Simulation summary

Crystal	Method	Remark	Result
Fm-3m RbCl(110) on F-43m InSb(110), fit 2	r2SCAN+rVV10	-	ideal work of separation (W_sep) 0.449 J/m2; minimum interfacial distance 2.78 Å; interface dipole Δ -1.54 eV
trigonal SrSb2O6(11-20) deposited on trigonal SrGeTeO6(11-20)	r2SCAN+rVV10 with HSE06 band edges	-	band offset VBM(SrSb2O6) − VBM(SrGeTeO6) 0.102 eV; band offset CBM(SrSb2O6) − CBM(SrGeTeO6) -0.290 eV
Ag(001)/LaAlO3(10−10) (rhombohedral perovskite type) stack	r2SCAN+rVV10	this method failed a lab check: a work of adhesion's change between two substrates	separation work 0.770 J/m2; work of adhesion (limited to the metal's work of cohesion) 0.771 J/m2; contact angle θ 114 deg
hexagonal NbB2(10-11)/tetragonal InGaAs2(100) [zincblende (110)] junction	r2SCAN+rVV10	-	minimum interfacial distance 2.07 Å; interface dipole Δ 0.0175 eV